r2SCAN gives FeCo₃Pt₂ intermetallic [No. 123] a largest local moment of 2.97 Bohr magnetons, a magnetisation μ_0M of 1.46 T, a magnitude of the spin polarisation P at the Fermi energy of 56 % and an energy of the lowest non-ferromagnetic order relative to the ferromagnetic state of 43 meV per magnetic atom. r2SCAN+rVV10 gives SnV₂I₆ (tin vanadium iodide) [No. 160] a largest local moment of 2.69 Bohr magnetons, a magnetisation μ_0M of 0.22 T and an energy of the lowest non-ferromagnetic order relative to the ferromagnetic state of 1 meV per magnetic atom. r2SCAN predicts that K3YIr6O19 [R3] has a largest local moment of 0.49 Bohr magnetons, a magnetisation μ_0M of 0.00 T, a magnitude of the spin polarisation P at the Fermi energy of 0.00 % and an energy of the lowest non-ferromagnetic order relative to the ferromagnetic state of -9 meV per magnetic atom. r2SCAN predicts that Ti₂CoRu₂Si (titanium cobalt ruthenium silicide) [No. 164] has a largest local moment of 1.26 Bohr magnetons, a magnetisation μ_0M of 0.15 T, a magnitude of the spin polarisation P at the Fermi energy of 100 % and an energy of the lowest non-ferromagnetic order relative to the ferromagnetic state of 19 meV per magnetic atom. r2SCAN+rVV10 gives Ba₂SrLa₅Ga₁₂ intermetallic [No. 25] a largest local moment of 0.13 Bohr magnetons, a magnetisation μ_0M of 0.02 T and a magnitude of the spin polarisation P at the Fermi energy of 0.00 %. r2SCAN+U+rVV10 gives nickel(II) nitrate (Ni(NO₃)₂) [No. 88] a largest local moment of 1.68 Bohr magnetons, a magnetisation μ_0M of 0.00 T and an energy of the lowest non-ferromagnetic order relative to the ferromagnetic state of -4 meV per magnetic atom. r2SCAN+rVV10 gives GaVI2Cl [Cmcm] (remark: the magnetic order is undecided) a largest local moment of 2.54 Bohr magnetons, a magnetisation μ_0M of 0.24 T and an energy of the lowest non-ferromagnetic order relative to the ferromagnetic state of 0.0 meV per magnetic atom. r2SCAN+rVV10 predicts that BaBi₂Ru₈O₂₄ (barium bismuth ruthenium oxide) [No. 8] has a largest local moment of 1.35 Bohr magnetons, a magnetisation μ_0M of 0.00 T and an energy of the lowest non-ferromagnetic order relative to the ferromagnetic state of -201 meV per magnetic atom. r2SCAN gives Mn₄AlN₅ (manganese aluminum nitride) [No. 166] a largest local moment of 3.31 Bohr magnetons, a magnetisation μ_0M of 0.00 T, a magnitude of the spin polarisation P at the Fermi energy of 0.00 % and an energy of the lowest non-ferromagnetic order relative to the ferromagnetic state of -107 meV per magnetic atom. r2SCAN predicts that Mo₂MnSi₂ (molybdenum manganese silicide) [No. 127] has a largest local moment of 3.67 Bohr magnetons, a magnetisation μ_0M of 0.00 T, a magnitude of the spin polarisation P at the Fermi energy of 0.00 % and an energy of the lowest non-ferromagnetic order relative to the ferromagnetic state of -262 meV per magnetic atom. r2SCAN+rVV10 predicts that Eu₃IrC₄ (europium iridium carbide) [No. 12] (remark: the magnetic order is undecided) has a largest local moment of 6.68 Bohr magnetons, a magnetisation μ_0M of 1.80 T, a magnitude of the spin polarisation P at the Fermi energy of 32 % and an energy of the lowest non-ferromagnetic order relative to the ferromagnetic state of 3 meV per magnetic atom. r2SCAN predicts that VMnB₈ (vanadium manganese boride) [No. 18] (remark: the magnetic order is undecided) has a largest local moment of 0.23 Bohr magnetons, a magnetisation μ_0M of 0.01 T, a magnitude of the spin polarisation P at the Fermi energy of 15 % and an energy of the lowest non-ferromagnetic order relative to the ferromagnetic state of 1 meV per magnetic atom. r2SCAN+U predicts that Ca4Ni3Cr(P2O7)4 [P1] (remark: the magnetic order is undecided) has a largest local moment of 3.17 Bohr magnetons, a magnetisation μ_0M of 0.05 T and an energy of the lowest non-ferromagnetic order relative to the ferromagnetic state of -2.3 meV per magnetic atom. r2SCAN gives BaV₄C₄ (barium vanadium carbide) [No. 65] a largest local moment of 0.43 Bohr magnetons, a magnetisation μ_0M of 0.00 T, a magnitude of the spin polarisation P at the Fermi energy of 0.00 % and an energy of the lowest non-ferromagnetic order relative to the ferromagnetic state of -32.9 meV per magnetic atom. r2SCAN predicts that Mn₉Al intermetallic [No. 83] (remark: the magnetic order is undecided) has a largest local moment of 3.70 Bohr magnetons, a magnetisation μ_0M of 0.29 T and a magnitude of the spin polarisation P at the Fermi energy of 22 %. r2SCAN gives LaYCo intermetallic [No. 71] (remark: the magnetic order is undecided) a largest local moment of 1.00 Bohr magnetons, a magnetisation μ_0M of 0.00 T, a magnitude of the spin polarisation P at the Fermi energy of 0.00 % and an energy of the lowest non-ferromagnetic order relative to the ferromagnetic state of -3 meV per magnetic atom. r2SCAN predicts that KRuO₃ (potassium ruthenium oxide) [No. 221] has a largest local moment of 1.22 Bohr magnetons, a magnetisation μ_0M of 0.00 T and an energy of the lowest non-ferromagnetic order relative to the ferromagnetic state of -209 meV per magnetic atom. r2SCAN predicts that CrTi₂O₆ (chromium titanium oxide) [No. 136] (remark: the magnetic order is undecided) has a largest local moment of 1.71 Bohr magnetons, a magnetisation μ_0M of 0.26 T and an energy of the lowest non-ferromagnetic order relative to the ferromagnetic state of 6 meV per magnetic atom. r2SCAN+rVV10 gives Ta3MoS8 [Cm] a largest local moment of 0.32 Bohr magnetons, a magnetisation μ_0M of 0.00 T, a magnitude of the spin polarisation P at the Fermi energy of 0.00 % and an energy of the lowest non-ferromagnetic order relative to the ferromagnetic state of -33 meV per magnetic atom. r2SCAN predicts that PtIrO₄ (platinum iridium oxide) [No. 65] (remark: the magnetic order is undecided) has a largest local moment of 0.38 Bohr magnetons, a magnetisation μ_0M of 0.00 T, a magnitude of the spin polarisation P at the Fermi energy of 0.00 % and an energy of the lowest non-ferromagnetic order relative to the ferromagnetic state of -3 meV per magnetic atom. r2SCAN predicts that Co₃RuPd₂ intermetallic [No. 160] (remark: the magnetic order is undecided) has a largest local moment of 2.10 Bohr magnetons, a magnetisation μ_0M of 0.23 T, a magnitude of the spin polarisation P at the Fermi energy of 15 % and an energy of the lowest non-ferromagnetic order relative to the ferromagnetic state of -28 meV per magnetic atom. r2SCAN gives Fe₃NiPt₂ intermetallic [No. 12] a largest local moment of 3.18 Bohr magnetons, a magnetisation μ_0M of 1.55 T, a magnitude of the spin polarisation P at the Fermi energy of 51 % and an energy of the lowest non-ferromagnetic order relative to the ferromagnetic state of 48 meV per magnetic atom. r2SCAN gives AlV₂O₄ (aluminum vanadium oxide) [No. 51] (remark: the magnetic order is undecided) a largest local moment of 1.82 Bohr magnetons, a magnetisation μ_0M of 0.00 T, a magnitude of the spin polarisation P at the Fermi energy of 0.00 % and an energy of the lowest non-ferromagnetic order relative to the ferromagnetic state of -107 meV per magnetic atom. r2SCAN predicts that Fe₂TaN₃ (iron tantalum nitride) [No. 36] has a largest local moment of 3.02 Bohr magnetons, a magnetisation μ_0M of 0.00 T and an energy of the lowest non-ferromagnetic order relative to the ferromagnetic state of -108 meV per magnetic atom.